DFT results

Compound	System	Functional	Remark	Result
Cl substituting for Si at the tetragonal MoSi₂(110)/N-terminated TiN(111) coincidence interface	substituting for Si 0.8 Å from the interface plane, one solute atom per 0.71 nm², matched at 4:9 surface cells, rotated by 0.1°, TiN strained by 0.9% and 0.6%	r²SCAN	not checked against measurements; an idealized interface, with no sites tried inside the TiN; the solute relaxes over 1 Å off that site	energy change on moving the solute from a substitutional site in bulk MoSi₂ to the segregation site -1.89 eV
Cu substituting on the Mo site at the (211) twin interface in C11b-type MoSi₂	solute on the Mo site 1.6 Å away from the interface plane, boundary area of 0.85 nm² per solute atom	r²SCAN	not checked against measurements	energy change on moving the solute from a substitutional site in bulk MoSi₂ to the segregation site -1.05 eV
S substituting for Si at the coincidence interface of tetragonal MoSi2(110) with β-Si3N4(0001)	substituting for Si 1.0 Å from the interface plane, one solute atom per 0.53 nm², matched at 3:1 surface cells, rotated by 29.9°, Si₃N₄ strained by 3.1% and 2.8%	r²SCAN	not checked against measurements; an idealized interface, with no sites tried inside the Si3N4	energy change on moving the solute from a substitutional site in bulk MoSi₂ to the segregation site -1.60 eV
C substituting for Si at the coincidence interface of tetragonal MoSi2(110) with Si-terminated 3C-SiC(111)	area per solute 0.71 nm², supercell with 4:9 surface cells, rotation angle 0.1°, in-plane strains in SiC of -2% and -2.3%	GGA-PBEsol	not checked against measurements; an idealized interface, with no sites tried inside the SiC; a lower, rearranged form isn't counted; the solute relaxes over 1 Å off that site	energy change on moving the solute from a substitutional site in bulk MoSi₂ to the most stable segregation site -1.38 eV